Simulation summary

| Crystal | Case | Functional | Remark | Ionisation energy (from the bulk band edge, face with the higher vacuum level) [eV] | Ionisation energy (from the bulk band edge, face with the lower vacuum level) [eV] |
|---|---|---|---|---|---|
| freestanding (-111)-oriented monoclinic Hf0.5Zr0.5O2 (P21/c) thin film with a thickness of 5 cation layers | interleaved Hf and Zr planes, each face modified by 1 replacement(s) of one O with 2 Cl per 44 Å² cell | one-shot HSE06 on r2SCAN+rVV10 orbitals and geometries | this method missed its lab check; the k-mesh can miss a band edge | 8.80 | 8.77 |